Calculated properties

1. triclinic Ge$_{6}$HgIn$_{14}$S$_{28}$ in No. 1: r2SCANh formation energy -0.57 eV atom⁻¹
2. cubic CdSc$_{2}$Te$_{4}$ in No. 227, neutral cadmium vacancy: r2SCAN+rVV10 change in total cell magnetization due to one vacancy 0.00 Bohr magnetons
3. alpha-Ti(10$\bar{1}$1) surface: r2SCAN specific surface energy 2.12 J m-2 [measured: Ti (P63/mmc): mean surface energy 1.7 J/m²]
4. LiMg14Ni4TcO20 in P21/m: r2SCAN+U compression modulus 173 GPa